Calculated properties

B1 HoN was studied in DFT (PBEsol) (remark: doubtful), where its density of states within about 0.2 eV of the Fermi level equals 0.628 states/eV per atom and its spin polarisation near the Fermi level equals -92.44 %.
Within DFT (PBEsol), the (100) surface plane of Pd$_2$SrP$_2$ in #139 (8.4 Å thin film) (remark: doubtful) is found to have a density of states within about 0.2 eV of the Fermi level of 0.410 states/eV per atom.
A slab cut parallel to the (001) plane of Sn$_2$Ni$_3$Cu (film thickness ca. 13 Å, Miller indices {001} referred to the underlying tetragonal lattice) was studied in DFT-LDA, where its density of states within about 0.2 eV of the Fermi level equals 0.701 states/eV per atom.
Within DFT (PBE), the (110) surface plane of B1 ZrN (8.1 Å thin film) is found to have a density of states within about 0.2 eV of the Fermi level of 0.547 states/eV per atom.
Pt$_3$S$_2$Se$_4$ in #12 was studied in rev-vdW-DF2, where its density of states within about 0.2 eV of the Fermi level equals 0.163 states/eV per atom.
A slab cut parallel to the (11-20) plane of LaSr (film thickness ~12 Å) was studied in PBE+D4, where its density of states within about 0.2 eV of the Fermi level equals 1.920 states/eV per atom.
The (11-20) surface plane of MoTiN$_2$ in #187 (7.2 Å thin film) was studied in DFT-LDA, where its density of states within about 0.2 eV of the Fermi level equals 0.655 states/eV per atom.
Within DFT (r2SCAN), the (10-11) surface plane of 3R-CaSi$_2$ (16.1 Å thin film) is found to have a density of states within about 0.2 eV of the Fermi level of 0.321 states/eV per atom.